Simulation summary

vacuum-separated ZrO2 (010) slab containing 6 cation planes and constructed from the non-centrosymmetric orthorhombic structure (space group Pca2_1), polar axis [001], NH occupying surface O sites at a coverage of 1 per 27 Å² on each face; r2SCAN on r2SCAN+rVV10 geometries (remark: not checked against measurements; sensitive to the arrangement of H); magnitude of the vacuum-level step across the film: 0.00 eV
NiSi2 (Fm-3m), (211)-oriented surface; rev-vdW-DF2 (remark: not checked against measurements; in this method the crystal is unstable against its neighbouring phases); surface formation energy: 1.43 J/m²